Computed values

## KNaMo2O4 [P63/mmc]
r2SCAN+U results
formation energy: -1.95 eV/atom

## Fe2Pd [Immm]
DFT-r2SCAN results
states at Fermi level: 0.69 per eV per atom

## AgAlSi2As4 [I-4]
DFT-r2SCAN results
volume: 22.2 Å³/atom

## HgNiO2 [R-3m], temperature: 300
r2SCAN+U results
remark: without scattering by spins
lattice thermal conductivity in its best direction at 300 K by the Boltzmann equation in r2SCAN+U: 29.52 W/(m K)
mean lattice thermal conductivity with one isotope of each element at 300 K by the Boltzmann equation in r2SCAN+U: 21.78 W/(m K)
lattice thermal conductivity along a at 300 K by the Boltzmann equation in r2SCAN+U: 17.15 W/(m K)
lattice thermal conductivity along b at 300 K by the Boltzmann equation in r2SCAN+U: 17.15 W/(m K)
lattice thermal conductivity along c at 300 K by the Boltzmann equation in r2SCAN+U: 29.52 W/(m K)

## Tl2Ga3Al3Te10 [R32]
DFT-r2SCAN results
bulk modulus: 19 GPa

## La2HfO5 [Pnma]
DFT-r2SCAN results
density: 6.79 g/cm³
energy above competing phases: 30 meV/atom
cohesive energy: 7.32 eV/atom

## SrGa2Si2As2 [R-3m]
r2SCAN+rVV10 results
bulk modulus: 70 GPa

## Ti2H3Se [P-3m1]
DFT-r2SCAN results
remark: the magnetic order is undecided
net magnetic moment: 0.01 μB/atom

## Sc2Hf2C2NCl2 [P-3m1]
DFT-r2SCAN results
bulk modulus: 61 GPa

## Sm12Ni27Sb20 [P-6]
r2SCAN+rVV10 results
shear modulus: 41 GPa
Young's modulus: 109 GPa

## Hf2Mo3Si (0001) [P63/mmc]
DFT-r2SCAN results
surface energy: 2.54 J/m2

## BiTa3S6 [P6322]
DFT-r2SCAN results
formation energy: -1.01 eV/atom

## La3Sb2Te3 [I4/mmm]
r2SCAN+rVV10 results
shear modulus: 26 GPa
Young's modulus: 67 GPa

## CaMn2O4-type MgMn2O4
r2SCAN+U results
formation energy: -2.29 eV/atom

## In3W5O15 [P4/mbm]
DFT-r2SCAN results
density: 8.35 g/cm³
energy above competing phases: 70 meV/atom
cohesive energy: 5.88 eV/atom
states at Fermi level: 0.24 per eV per atom

## ZnBe4Te5 [I-4m2], temperature: 300
r2SCAN+rVV10 results
lattice thermal conductivity in its best direction at 300 K by the Boltzmann equation in r2SCAN: 31.51 W/(m K)
mean lattice thermal conductivity with one isotope of each element at 300 K by the Boltzmann equation in r2SCAN: 31.79 W/(m K)
share of the heat-carrying phonons' scattering that is by four-phonon collisions at 300 K by the Boltzmann equation in r2SCAN: 9.3 %
free path beyond which half of the heat is carried at 300 K by the Boltzmann equation in r2SCAN: 101.2 nm
lattice thermal conductivity along a at 300 K by the Boltzmann equation in r2SCAN: 31.51 W/(m K)
lattice thermal conductivity along b at 300 K by the Boltzmann equation in r2SCAN: 31.51 W/(m K)

## Ta2V4O9 [C2/c]
r2SCANh results
calculated band gap: 1.60 eV

## AgZn2AlSe4 [P-42m]
DFT-r2SCAN results
volume: 23.6 Å³/atom

## Bi4Ta6Nb12O13 [P4mm]
DFT-r2SCAN results
net magnetic moment: 0.01 μB/atom

## NaBaGa3N4 [P2/m]
DFT-r2SCAN results
net magnetic moment: 0.00 μB/atom

## BaTe2O6 (110) [Cmcm]
r2SCAN+rVV10 results
ionization energy: 6.11 eV

## α-MnS
r2SCAN+rVV10 results
formation energy: -1.09 eV/atom
experimental value: formation enthalpy -51.2 kcal/mol (α, 298 K)

## Ag2Hg2AsI3 [P-4m2]
DFT-r2SCAN results
formation energy: -0.22 eV/atom

## Pr2MgNiO6 [P31c]
DFT-r2SCAN results
remark: 4f moments left out
net magnetic moment: 0.00 μB/atom

## Pt4Cu3Ge [I4/mmm]
DFT-r2SCAN results
net magnetic moment: 0.00 μB/atom

## sinoite (Si2ON2), element: N, hole: whole
r2SCAN, with a whole hole results
first inflection of the N K edge with a whole hole: 402.2 eV
first peak of the N K edge with a whole hole: 402.9 eV
cross-section at the first peak of the N K edge with a whole hole: 2.195 Mb
tallest peak of the N K edge with a whole hole: 402.9 eV

## WSeS [R3m], carriers: holes
a model fitted to full electron-phonon transport (PBEsol, on bands fitted to HSE06's, with spin-orbit coupling) results
best power factor with holes, as a mean over directions, by a model fitted to full matrix elements: 38 μW/(cm K²)

## Mg2CuIn [P4/mmm]
DFT-PBEsol results
net magnetic moment: 0.00 μB/atom

## MgTeS3 [R3c]
r2SCAN+rVV10 results
formation energy: -0.58 eV/atom

## pyrite-type ZnSe2 [Pa-3], (201) surface
r2SCAN+rVV10 results
surface energy: 0.54 J/m2

## LiLaMg2 [F-43m]
DFT-r2SCAN results
shear modulus: 21 GPa
Young's modulus: 53 GPa

## (SF3)(BF4) [Pnma], element: S, hole: whole
HSE06, with a whole hole results
first inflection of the S K edge in HSE06: 2476.1 eV
first peak of the S K edge in HSE06: 2476.7 eV
cross-section at the first peak of the S K edge in HSE06: 1.139 Mb
tallest peak of the S K edge in HSE06: 2476.7 eV